Computed values

With DFT (r2SCAN), we obtain for YPdHgTe (Cmcm) (no spin) a volumetric mass density of 9.33 g/cc, a cohesive energy (E$_{coh}$) of 3.58 eV per atom and a density of states at the Fermi level of 0.47 per eV per atom. With DFT (r2SCAN), we obtain for MoFe3B4 (Pmmn) a volumetric mass density of 7.29 g/cc, an E$_{compound}$ − E$_{competing}$ phases of 34 meV/atom, a cohesive energy (E$_{coh}$) of 5.85 eV per atom and a density of states at the Fermi level of 0.47 per eV per atom. Calculations on Mg$_2$Sn$_5$Te$_8$ (magnesium tin telluride) (R$\bar{3}$m, No. 166) with DFT (r2SCAN) yield a volumetric mass density of 5.52 g/cc, an E$_{compound}$ − E$_{competing}$ phases of 66 meV/atom, a cohesive energy (E$_{coh}$) of 2.92 eV per atom and a density of states at the Fermi level of 0.43 per eV per atom. Calculations on intermetallic Mg$_2$Pt$_3$Bi (P4/nmm, No. 129) with DFT (r2SCAN) yield a volumetric mass density of 12.41 g/cc, an E$_{compound}$ − E$_{competing}$ phases of 77 meV/atom, a cohesive energy (E$_{coh}$) of 4.41 eV per atom and a density of states at the Fermi level of 0.32 per eV per atom. Calculations on intermetallic Fe$_2$VAl (P4/mmm, No. 123) with DFT (r2SCAN) yield a volumetric mass density of 6.96 g/cc, an E$_{compound}$ − E$_{competing}$ phases of 12 meV/atom and a cohesive energy (E$_{coh}$) of 4.65 eV per atom. Calculations on YPaAs$_3$ (yttrium protactinium arsenide) (P4/nmm, No. 129) with DFT (r2SCAN) yield a volumetric mass density of 7.89 g/cc, an E$_{compound}$ − E$_{competing}$ phases of 52 meV/atom, a cohesive energy (E$_{coh}$) of 5.13 eV per atom and a density of states at the Fermi level of 0.56 per eV per atom. With DFT (r2SCAN), we obtain for Sr$_7$PtTa$_{32}$O$_{88}$ (strontium platinum tantalum oxide) (P1, No. 1) (NSP calculation) a volumetric mass density of 7.91 g/cc and a cohesive energy (E$_{coh}$) of 7.23 eV per atom. With DFT (PBEsol), we obtain for ZnFe$_2$O$_4$ (zinc iron oxide) (Fd$\bar{3}$m, No. 227) a volumetric mass density of 6.10 g/cc, an E$_{compound}$ − E$_{competing}$ phases of 17 meV/atom and a density of states at the Fermi level of 0.74 per eV per atom. When it is measured, the density is 5.34 g/cm³.